Computed values

We ran r2SCAN+D3(BJ) on the (10-10) facet of hexagonal magnesium cadmium zinc selenide (MgCdZnSe3) (P6_3mc, no. 186) (film 10.8 angstroms in thickness) and found that its γ_surf is 0.49 J m-2. We ran r2SCAN on the (11-20) facet of rhombohedral Na2Li2CaBi2 intermetallic (R-3m, no. 166) (film 7.4 angstroms in thickness) and found that its γ_surf is 0.48 J m-2. When the (100) surface of BaFeP (P4/nmm) (5.7 Å film) is calculated with PET-OMat-S (machine-learned potential), the γ_surf is 0.74 J m-2. When the (001) facet of tetragonal Mg4YPt2 intermetallic (P4_2/mnm, no. 136) (film 8.9 angstroms in thickness) is calculated with PET-OMAD-S (machine-learned potential), the γ_surf is 1.05 J m-2. We ran r2SCAN on the (110) surface of Y4HfRh5 (P4/mmm) (4.7 Å film) and found that its γ_surf is 1.31 J m-2. When the (001) surface of AuAlS2 (C2/c) (11.7 Å film) is calculated with rev-vdW-DF2 (remark: doubtful: it includes the strain energy of another functional's geometry), the γ_surf is 0.51 J m-2. We ran r2SCAN on the (11-20) facet of hexagonal BaZnSn intermetallic (P6_3/mmc, no. 194) (film 9.3 angstroms in thickness) and found that its γ_surf is 0.72 J m-2. When the (010) facet of monoclinic bismuth indium sulfide (Bi3InS6) (P2_1/m, no. 11) (film 8.0 angstroms in thickness) is calculated with SCAN+rVV10 (remark: doubtful: it includes the strain energy of another functional's geometry), the γ_surf is 0.42 J m-2. We ran r2SCAN on the (100) surface of ZnTa2O6 (Imm2) (8.4 Å film) and found that its γ_surf is 1.22 J m-2. We ran r2SCAN+D3(BJ) on the (0001) facet of hexagonal RhZn2Ga intermetallic (P6_3/mmc, no. 194) (film 4.0 angstroms in thickness) and found that its γ_surf is 1.51 J m-2. We ran r2SCAN on the (101) facet of tetragonal Ti4CoPd intermetallic (P4/mmm, no. 123) (film 11.4 angstroms in thickness) and found that its γ_surf is 2.29 J m-2. When the (001) facet of monoclinic Fe2Pt2Pd5 intermetallic (C2/m, no. 12) (film 7.8 angstroms in thickness) is calculated with r2SCAN (remark: doubtful: it includes the strain energy of another functional's geometry), the γ_surf is 1.92 J m-2. We ran PBEsol on the (10-10) surface of Nb4W3Mo2 (P-3m1) (3.9 Å film) and found that its γ_surf is 3.24 J m-2. We ran optB88-vdW on the (010) surface of Sc2Pt4AlGe (Amm2) (8.8 Å film) (remark: doubtful: it includes the strain energy of another functional's geometry) and found that its γ_surf is 1.85 J m-2. When the (100) facet of tetragonal zirconium tantalum silicide (ZrTaSi) (P4/nmm, no. 129) (film 3.8 angstroms in thickness) is calculated with optB88-vdW (remark: doubtful: it includes the strain energy of another functional's geometry), the γ_surf is 2.42 J m-2. When the (100) facet of tetragonal lanthanum cobalt nickel phosphide (LaCoNiP2) (I-4m2, no. 119) (film 3.8 angstroms in thickness) is calculated with BEEF-vdW (remark: doubtful: it includes the strain energy of another functional's geometry), the γ_surf is 1.18 J m-2.